Calculated properties

| crystal | space group | case | theory | remark | result |
|---|---|---|---|---|---|
| tetragonal La6MnZnN2 | I4/mmm | under biaxial strain of -2.4% in the (110) plane | PBEsol+DMFT | - | calculated band gap 0.00 eV |
| trigonal Hf2Ta3MoC6 | P-3m1 | - | HISS+SOC | - | density of states within about 0.4 eV of the Fermi level 0.250 states/eV per atom |
| tetragonal GaAl2BN4 | I-4 | under 3 GPa pressure | DFT-r2SCAN | - | change in volume -1.220 % |
| LiGaSeS | I212121 | -0.75% biaxial strain in the (001) plane | DFT-r2SCAN | - | energy relative to the unstrained cell 0.337 meV/atom; mean in-plane stress, positive in tension -0.342 GPa |
| SrAg2S2 | I4/mmm | - | DFT (LDA) | - | calculated band gap 0.50 eV |
| tetragonal BaLaCuSe4 | I4mm | - | DFT-r2SCAN | - | volume 25.5 Å³/atom |
| W2IrRu | I4/mmm | - | DFT-HSE06 | - | elastic Debye temperature 421.4 K |
| cubic CuAlC4N4 | P-43m | - | DFT-r2SCAN | without LO-TO splitting | highest zone-center phonon frequency 2273 cm-1 |
| monoclinic InGa2AlSb2As2 | Cm | uniaxial [001] strain of -2% | DFT-PBEsol | without LO-TO splitting | highest zone-center phonon frequency 342 cm-1 |
| tetragonal WCo2Ni | I4/mmm | - | DFT-PBEsol | without LO-TO splitting | highest zone-center phonon frequency 255 cm-1 |
| tetragonal Cs2NaTaSe4 | I-42m | - | DFT-r2SCAN | - | mean electronic relative permittivity 3.923; long-wavelength refractive index (mean over directions) 1.981; birefringence (extraordinary less ordinary index) -0.013 |
| hexagonal LaPt3Al2 | P6/mmm | under +6.75% shear between [0001] and [11-20] | DFT-HSE06 | - | density of states within about 0.2 eV of the Fermi level 0.300 states/eV per atom; energy relative to the unstrained cell 19.45 meV/atom; shear stress 5.024 GPa |
| monoclinic KRbI2O6 | Pm | - | HSE12s | without LO-TO splitting | highest zone-center phonon frequency 860 cm-1 |
| monoclinic Lu3ScC2Cl4 | Pm | - | r²SCAN+D3(BJ) | doubtful | mean electron effective mass 0.54 m_e |
| hexagonal TaNiSi | P-62m | - | DFT-PBEsol | - | formation energy -0.66 eV/atom |
| Rb5LiSOTe | P4mm | - | DFT-r2SCAN | - | volume 39.2 Å³/atom |